compound & system & functional & remark & ¹⁷O C_Q [MHz] \\
\hline
reduced-density amorphous InGaZnO4 (ρ = 4.75 g cm⁻³) & O atom (bonded to 1 Ga and 2 Zn; 2.74 Å from the defect) at interstitial H (charge -1; as H on metal; nearest metals Ga at 1.6 Å, Zn at 2.4 Å, Ga at 3.3 Å, Zn at 3.4 Å and Zn at 3.5 Å) & HSE06 on r²SCAN geometries & such values missed their lab check; a learned potential made the glass; usually not the lowest form at this charge & 5.70 \\